Computed values

ZrAu<sub>3</sub>Zn<sub>2</sub> [P-3m1] by DFT (r2SCAN) → colour CIELAB (L*) 81, colour CIELAB (a*) -2, colour CIELAB (b*) 5, colour CIELAB (C*) 5
Ti2Cu3Al [P63/mmc] by DFT (r2SCAN) → colour CIELAB (L*) 80, colour CIELAB (a*) -2, colour CIELAB (b*) 2, colour CIELAB (C*) 3
La<sub>4</sub>SnSb<sub>2</sub> [I-42d] by r2SCAN+rVV10 → colour CIELAB (L*) 67, colour CIELAB (a*) -2, colour CIELAB (b*) -6, colour CIELAB (C*) 6
YbPt2Si [Pnma] by DFT (r2SCAN) → colour CIELAB (L*) 76, colour CIELAB (a*) -1, colour CIELAB (b*) 3, colour CIELAB (C*) 3
PdCuZn<sub>3</sub> [Pnma] by DFT (r2SCAN) → colour CIELAB (L*) 85, colour CIELAB (a*) 9, colour CIELAB (b*) 17, colour CIELAB (C*) 19
Ca<sub>4</sub>PdAu<sub>3</sub> [Pmm2] by DFT (r2SCAN) → colour CIELAB (L*) 76, colour CIELAB (a*) 2, colour CIELAB (b*) 5, colour CIELAB (C*) 6
Ba<sub>6</sub>Sn<sub>2</sub>Ge [P-62m] by DFT (r2SCAN) → colour CIELAB (L*) 72, colour CIELAB (a*) 1, colour CIELAB (b*) -1, colour CIELAB (C*) 1
LaSc<sub>2</sub>Ga<sub>3</sub> [P4/mmm] by DFT (r2SCAN) → colour CIELAB (L*) 81, colour CIELAB (a*) 2, colour CIELAB (b*) 2, colour CIELAB (C*) 3
Pt4Cu3Al [I4/mmm] by DFT (r2SCAN) → colour CIELAB (L*) 80, colour CIELAB (a*) 1, colour CIELAB (b*) 2, colour CIELAB (C*) 2
Y<sub>4</sub>TlIn<sub>3</sub> [P4/mmm] by DFT (r2SCAN) → colour CIELAB (L*) 82, colour CIELAB (a*) 0.00, colour CIELAB (b*) -2, colour CIELAB (C*) 2
Sr<sub>2</sub>CaAuN [P4/mmm] by r2SCAN+rVV10 → colour CIELAB (L*) 50, colour CIELAB (a*) 8, colour CIELAB (b*) -12, colour CIELAB (C*) 14
Pd6Cu5Al [Cmmm] by DFT (r2SCAN) → colour CIELAB (L*) 83, colour CIELAB (a*) 1, colour CIELAB (b*) 6, colour CIELAB (C*) 6
MgZrPt [Pnma] by DFT (r2SCAN) → colour CIELAB (L*) 80, colour CIELAB (a*) 0.00, colour CIELAB (b*) 6, colour CIELAB (C*) 6
La6As2PS3 [C2/m] by r2SCAN+rVV10 → colour CIELAB (L*) 55, colour CIELAB (a*) -9, colour CIELAB (b*) -8, colour CIELAB (C*) 12
Y2Cu2Al [P4/mbm] by DFT (r2SCAN) → colour CIELAB (L*) 77, colour CIELAB (a*) 3, colour CIELAB (b*) 0.00, colour CIELAB (C*) 3
Sr2PdPt4Sb3 [P-4m2] by DFT (r2SCAN) → colour CIELAB (L*) 75, colour CIELAB (a*) 2, colour CIELAB (b*) 1, colour CIELAB (C*) 2
Pt9Cu2Au [P4/mmm] by DFT (r2SCAN) → colour CIELAB (L*) 89, colour CIELAB (a*) -2, colour CIELAB (b*) 5, colour CIELAB (C*) 5
La3PtGa10 [Pmmm] by DFT (r2SCAN) → colour CIELAB (L*) 78, colour CIELAB (a*) 1, colour CIELAB (b*) 1, colour CIELAB (C*) 2
La3BiO2 [I4/mmm] by DFT (r2SCAN) → colour CIELAB (L*) 59, colour CIELAB (a*) -4, colour CIELAB (b*) -16, colour CIELAB (C*) 16
AgAuIn<sub>2</sub>Se<sub>4</sub> [I-42m] by r2SCAN+rVV10 → colour CIELAB (L*) 57, colour CIELAB (a*) 3, colour CIELAB (b*) 0.00, colour CIELAB (C*) 3
EuTc<sub>2</sub>O<sub>8</sub> [P-3m1] by r2SCAN+rVV10 → colour CIELAB (L*) 47, colour CIELAB (a*) -6, colour CIELAB (b*) 4, colour CIELAB (C*) 7
Zn<sub>11</sub>Sn [I4<sub>1</sub>/amd] by DFT (r2SCAN) → colour CIELAB (L*) 93, colour CIELAB (a*) 0.00, colour CIELAB (b*) 0.00, colour CIELAB (C*) 1
Zr2Rh12Si7 [P-3] by DFT (r2SCAN) → colour CIELAB (L*) 80, colour CIELAB (a*) -1, colour CIELAB (b*) 5, colour CIELAB (C*) 5
rhombohedral LaMnO<sub>3</sub> by r2SCAN+U → colour CIELAB (L*) 29, colour CIELAB (a*) 32, colour CIELAB (b*) -15, colour CIELAB (C*) 35
Sc<sub>5</sub>AgZn<sub>4</sub> [P4/mmm] by DFT (r2SCAN) → colour CIELAB (L*) 74, colour CIELAB (a*) 1, colour CIELAB (b*) 2, colour CIELAB (C*) 2
La4SeS3 [Pm-3m] by r2SCAN+rVV10 → colour CIELAB (L*) 61, colour CIELAB (a*) 29, colour CIELAB (b*) 10, colour CIELAB (C*) 31
VMn<sub>2</sub>Co [P4/mmm] by DFT (r2SCAN) → colour CIELAB (L*) 77, colour CIELAB (a*) -1, colour CIELAB (b*) -3, colour CIELAB (C*) 3
Hf<sub>2</sub>Nb<sub>2</sub>Al<sub>3</sub> [P6/mmm] by DFT (r2SCAN) → colour CIELAB (L*) 83, colour CIELAB (a*) -3, colour CIELAB (b*) 5, colour CIELAB (C*) 6
Sr2Au [Cmc21] by DFT (r2SCAN) → colour CIELAB (L*) 85, colour CIELAB (a*) -3, colour CIELAB (b*) 8, colour CIELAB (C*) 9
Mg6PdPt2 [P-3m1] by DFT (r2SCAN) → colour CIELAB (L*) 81, colour CIELAB (a*) 5, colour CIELAB (b*) 0.00, colour CIELAB (C*) 5
BaRuGe<sub>2</sub> [P2<sub>1</sub>/m] by DFT (r2SCAN) → colour CIELAB (L*) 75, colour CIELAB (a*) 0.00, colour CIELAB (b*) 4, colour CIELAB (C*) 4
Y4IrIn3 [P4/mmm] by DFT (r2SCAN) → colour CIELAB (L*) 76, colour CIELAB (a*) -2, colour CIELAB (b*) -2, colour CIELAB (C*) 3